First-principles data

compound & symmetry & case & functional & remark & result \\
\hline
Pb3Si2 & R-3m & on the lattice of Sn3Si2 & TM & - & density of states within about 0.2 eV of the Fermi energy 0.141 states/eV per atom \\
AgInTe2 & R3m & - & revTPSS & - & density of states within about 0.2 eV of the Fermi energy 0.160 states/eV per atom; mean magnitude of the group velocity on the Fermi surface 3.332 10⁵ m/s \\
NiZnAl & P4$_{2}$/mmc, no. 131 & on the lattice of NiZnGa & DFT (LDA) & - & density of states within about 0.2 eV of the Fermi energy 0.359 states/eV per atom; maximum local spin moment 0.000 μB \\
CdPbPAs & R3m & on the lattice of CdSnPAs & r2SCAN+SOC & - & density of states within about 0.2 eV of the Fermi energy 0.106 states/eV per atom \\
Y$_{4}$Ga$_{2}$O & I4/mmm, no. 139 & - & OFR2 & doubtful: the average over energy may be far from the value at the Fermi level itself, and can even change the other way & density of states within about 0.2 eV of the Fermi energy 0.440 states/eV per atom \\
LaSc4 & I4/mmm & +2.4% uniaxial strain along [001], other dimensions held & DFT (LDA) & - & density of states within about 0.2 eV of the Fermi energy 1.906 states/eV per atom \\
AuPd2Al4 & Cmmm & - & vdW-DF3-opt1 & - & density of states within about 0.2 eV of the Fermi energy 0.284 states/eV per atom \\
TiIr$_{4}$Al$_{3}$ & I4/mmm, no. 139 & - & AM05 & - & density of states within about 0.2 eV of the Fermi energy 0.304 states/eV per atom \\